Simulation summary

- bixbyite indium oxide, vanadium atom occupying an In lattice site, charge +1, spin 1/2, on the In site with 6 O at a mean 2.19 Å, about C2 symmetry, nucleus: In with 6 O at 2.11 to 2.26 Å, 3.83 Å from the atom with the most spin, mean of 2 alike: PBEsol on HSE06 geometries (remark: the isotropic part lacks core polarization) ¹¹⁵In isotropic hyperfine constant 70.8 MHz, anisotropic ¹¹⁵In hyperfine interaction constant b (A∥ = a + 2b) 0.64 MHz